formula	space group	functional	bulk modulus B [GPa]
Zr6Rh2Pd	I4/mcm	r2SCAN	133